Compound & Space group & Case & Method & Remark & Result \\
\hline
PdNiSn2 (10-10) surface & P-3m1 & 10.4 Å thick & AM05 & doubtful: it includes the strain energy of another functional's geometry & surface formation energy 1.2 J m-2 \\
Ca2La4As3N2 & I4/mmm & neutral V_N, pure-element reservoirs, 33-atom supercell & PET-OMAD-S (machine-learned potential) & - & formation energy 2.5 eV \\
Mg2CuInS4 (100) surface & I-42m & 8.4 Å thick & HSE06 hybrid DFT & - & surface formation energy 1.1 J m-2 \\
Co2NiCu3 (11-20) surface & P3m1 & 7.4 Å thick & vdW-DF-cx & - & workfunction 4.3 eV \\
SrNi3Si2 & P6_3/mmc & neutral B_i, 36-atom supercell & r2SCAN meta-GGA & - & maximum displacement of a host atom from its unrelaxed position 0.558 Å \\
La2Ni2Ga (100) surface & Cmmm & 7.9 Å thick & r2SCAN meta-GGA & - & electronic density of states near the Fermi level (within about 0.2 eV) 0.700 states/eV per atom \\
MoPd3 (11-20) surface & R-3m & 5.5 Å thick & r2SCAN meta-GGA & - & average nearest-neighbor distance ⟨dNN⟩ 2.594 Å; distance between the top and bottom atomic planes of the slab 4.044 Å; minimum interatomic distance 2.426 Å \\
La6SbBiAs4 & C2 & - & vdW-DF2 & - & electronic density of states near the Fermi level (within about 0.4 eV) 0.185 states/eV per atom \\
Cs2NH5 & Cm & - & DFT (PBEsol) & - & lattice parameter a 10.25 Å; cell length b 4.376 Å; unit cell dimension c 7.022 Å; D_calc 3.032 g/cm3; average nearest-neighbor distance ⟨dNN⟩ 1.742 Å; β (conventional cell) 97.89 deg \\
BaCoAuP & P4/nmm & - & HSE06 hybrid DFT & - & magnetization M 0.2 μB per atom \\
W3MoSe2Te6 & P3m1 & neutral W_i, pure-element reservoirs, 36-atom supercell & r2SCAN+rVV10 & doubtful: the cells may differ in a second way, such as a distortion that only some of them made, so their differences needn't come from the stated change & formation energy 3.5 eV \\
Sb2As2Te3 & Pm & - & rev-vdW-DF2 & - & electronic density of states near the Fermi level (within about 0.4 eV) 0.187 states/eV per atom; mixing energy relative to Sb4Te3 and As4Te3 in the R-3m structure 5.050 meV atom⁻¹ \\
V2Sn2S5Se3 & Pm & Cl substituting for Se (site 2 of 3), 1 in 6 & r2SCAN meta-GGA & doubtful: the cells may differ in a second way, such as a distortion that only some of them made, so their differences needn't come from the stated change & electronic density of states near the Fermi level (within about 0.4 eV) 0.347 states/eV per atom; spin polarization near EF 73.32 % \\
thortveitite (scandium disilicate) & - & Nb_Si, 1 out of 8 & r2SCAN+D3(BJ)-ATM & - & substitutional energy 2.7 eV \\
SbP5 (001) surface & P2_1/m & 16.3 Å thick & PBEsol+D3(BJ) & - & workfunction 4.6 eV \\
Ba2OsHO6 & Cm & neutral V_O (site 1 of 5), 30-atom supercell & r2SCAN meta-GGA & not the ground state & average outward relaxation of the first-neighbor shell around the defect -1.126 Å; maximum displacement of a host atom from its unrelaxed position 1.167 Å \\
PtAu & P63/mmc & (10-10) surface, 9.7 Å film & HSE06 hybrid DFT & doubtful & workfunction 5.5 eV \\
ZrSnS2Se2 & C2/m & - & rev-vdW-DF2 & doubtful: it relaxed to a cell whose proportions differ from the given one's by over 8% & V/N 25 Å^3/atom \\
Ni2CuSb & Fm-3m & - & vdW-DF3-opt1 & - & electronic density of states near the Fermi level (within about 0.4 eV) 0.525 states/eV per atom \\
Au2GaTe3 & Cc & - & r2SCAN+SOC & - & electronic density of states near the Fermi level (within about 0.4 eV) 0.380 states/eV per atom \\
RuPdGa2 & Fm-3m & - & HSE06 hybrid DFT & doubtful: it includes the strain energy of another functional's geometry & formation enthalpy -0.6 eV atom⁻¹ \\
ZrTiPd2Si4 & Pm & - & r2SCAN+rVV10 & - & electronic density of states near the Fermi level (within about 0.4 eV) 0.415 states/eV per atom \\
RhGaSe3 & - & neutral V_Se (next to 1 Ga and 3 Rh) in a sheet, 20-atom supercell & TASK & doubtful & ionization potential (IP) 5.2 eV \\
HfTa3Si2 (110) surface & Fmm2 & 6.6 Å thick & AM05 & - & workfunction 3.7 eV \\